DFT results

Ra3Co(CN)3 (space group P63/m, #176) was studied in r2SCAN, where its energy above hull equals 0.0 meV/atom, its cohesive energy equals 5.25 eV/atom, its density equals 6.11 g/cm³ and its formation energy with spin-orbit coupling equals -0.620 eV/atom. CaSc2Ga4 (space group Immm, #71) was studied in r2SCAN, where its electrons per atom (filled shells, Sc 3d) equals 1.7, its band centre from the Fermi level (filled shells, Sc 3d) equals -1.38 eV, its electrons per atom (filled shells, Ga 4s) equals 1.1, its band centre from the Fermi level (filled shells, Ga 4s) equals -6.56 eV, its electrons per atom (filled shells, Ga 4p) equals 2.6 and its band centre from the Fermi level (filled shells, Ga 4p) equals -2.31 eV. Within r2SCAN, Mg5Rh4Pd (space group P4/mmm) is found to have a field gradient Vzz (Pd) of -2.75 ×10²¹ V/m², a field gradient's asymmetry (Pd) of 0.00, a quadrupole coupling size (Pd) of 43.9 MHz and a highest NQR line (Pd) of 13.2 MHz. Hf2Nb2Zn (space group I4/mmm, #139) was studied in r2SCAN, where its width of hyperbolic range equals 0.00 eV and its mean interband ε2 from 800 to 2500 nm equals 34. K2TlLaF8 (space group P2/m, #10) was studied in r2SCAN shifted to the HSE06 gap, where its refractive index at long wavelengths equals 1.54, its electronic permittivity equals 2.39, its refractive index at 589 nm equals 1.56, its birefringence at long wavelengths equals 0.026, its birefringence at 589 nm equals 0.029 and its Abbe number equals 48. Within r2SCAN, Ca2In3Sn3 (space group Pmmm, #47) is found to have an elastic constant (C44) of 12.9 GPa, an elastic constant (C55) of 19.0 GPa and an elastic constant (C66) of 17.0 GPa. Ti12InSn3 (space group Pmmm, #47) was studied in r2SCAN, where its field gradient Vzz (In) equals -0.09 ×10²¹ V/m², its field gradient's asymmetry (In) equals 0.25, its quadrupole coupling size (In) equals 1.66 MHz and its highest NQR line (In) equals 0.275 MHz. Within r2SCAN, Gd3Co11B4 (space group P6/mmm) is found to have a magnetisation of 0.58 T and a spin polarisation at Fermi level of 50 %. Measurements on it find a saturation moment per atom of 0.633 μB. Within r2SCAN, Li4Cu2GaGe (space group P-4m2, #115) is found to have a nearest neighbours (Cu–Ge) of 2.55 Å, a nearest neighbours (Li–Cu) of 2.55 Å, a nearest neighbours (Li–Li) of 2.56 Å and a nearest neighbours (Li–Ga) of 2.58 Å. Ca4P2Te (space group I-42d) was studied in r2SCAN+rVV10, where its bulk modulus equals 48 GPa. Within r2SCAN, NiAs-type PtSn (space group P63/mmc) is found to have a permittivity at 633 nm (ε1) of -8.3 and a permittivity at 633 nm (ε2) of 12. FeIr (space group Cm, #8) was studied in r2SCAN, where its largest spin moment within a sphere equals 3.10 μB.